Calculated properties

Al₂As₃Ga (I-4m2) by r2SCAN -> theoretical minimum vertical band gap 1.854 eV